DFT results

- TiCu in P4/mmm, (110) surface, 9.3 Å film: GGA-PBEsol (remark: doubtful: it includes the strain energy of another functional's geometry) surface energy per unit area 1.96 J/m²
- CuAu-ordered In0.5Al0.5As in P-4m2, As_Al^{0}, under +2% of biaxial strain in the (001) plane, 32-atom cell: GGA-PBE mean radial shift ⟨Δr⟩ of the defect's first neighbours (negative if inward) 0.132 Å, largest displacement of a host atom 0.133 Å
- (11-20)-oriented L11 PtPd surface, 6.9 Å film: PET-OMAD-S (machine-learned potential) surface energy per unit area 2.05 J/m²
- SrPd2Ge2 in I4/mmm: vdW-DF-cx D(E) averaged from about 0.4 eV below to about 0.4 eV above EF 0.540 states/eV per atom